Simulation summary

Sc2Se3 (scandium sesquiselenide) (space group No. 70), (001)-oriented surface, 22.8 Å slab by HSE => mean distance to the nearest neighbour 2.653 Å, distance between the film's outermost nuclei 21.19 Å, shortest distance between two atoms 2.559 Å
ordered CdS0.6Se0.4 (100) surface (space group No. 44), 8.4 Å slab by HSE => mean distance to the nearest neighbour 2.513 Å, distance between the film's outermost nuclei 6.937 Å, shortest distance between two atoms 2.470 Å